| Compound | Space group | Functional | Remark | Mixing enthalpy with respect to I-4m2 LaRuIrAs2 and I-4m2 LaRuIrP2 [meV per atom] |
|---|---|---|---|---|
| IrRuLaAsP | C222_1, #20 | r2SCAN | doubtful: the cell and its end members may not have kept one structure | -3.260 |